potassium thallium sulfide KTlS (P21/m), (100) surface plane, 5.6 Å thin film by vdW-DF3-opt1 => electron affinity χ 2.14 eV